DFT results

| Formula | Symmetry | Functional | Result |
|---|---|---|---|
| Hf2Pt2SnGe | R3m | r²SCAN+rVV10 | atomic volume 20 A^3/atom |
| BiHf₂(10-12) surface | P6₃/mmc | DFT-PBEsol | work function 4.0 eV |
| Sc₃YO₆ | P2₁/m | DFT (r2SCAN) | elongation of the Wulff polyhedron 1.18; Wulff shape flatness 1.02; area fraction of the dominant facet family in the Wulff shape 30 %; weighted surface energy of the Wulff shape 1.38 J m-2; formation energy of a 5 nm nanoparticle -3.691 eV/atom; ECS sphericity 0.92 |
| Cu₁₁O₃ | C2/c | DFT (r2SCAN) | H adsorption energy (r2SCAN) -1.31 eV |
| Al₂IrTa₃(0001) surface | P6/mmm | DFT (r2SCAN) | work function 3.7 eV |
| ScGe2 | Fddd | DFT (r2SCAN) | incompressibility 89 GPa |
| GdSb18As5S36 | P1 | r²SCAN+rVV10 | shear modulus G 17 GPa; Young's modulus 42 GPa |
| Au₂TmEr | P2₁/m | DFT (r2SCAN) | atomic volume 23 A^3/atom |
| AuTa₂N | P-3m1 | DFT (r2SCAN) | incompressibility 225 GPa |
| Be₄CdTe₅(100) surface | Imm2 | r²SCAN+rVV10 | VBM depth below vacuum 5.5 eV |
| NdHfGeTaO8 | C2 | r²SCAN, of the electrons alone, at long wavelengths | optical birefringence 0.040; refractive index n 2.113 |
| GaNi₃TbB | P6/mmm | revTPSS | density ρ 9.09 g cm⁻³; DOS at the Fermi level 0.68 per eV per atom |
| InGa2AlO6 | C2/c | r²SCAN+rVV10 | density ρ 5.73 g cm⁻³; E_compound − E_competing phases 43 meV atom⁻¹; cohesion energy 5.31 eV/atom |
| Nb₃Ba₅O₁₃ | P6₃/m | DFT (r2SCAN) | shear modulus G 23 GPa; Young's modulus 61 GPa |
| Li2ZnSiSe4 | I-42m | r²SCAN+rVV10 | magnetic moment 0.0 μB per atom |
| SnPt₃(10-10) surface | P6₃/mmc | DFT (r2SCAN) | work function 4.9 eV |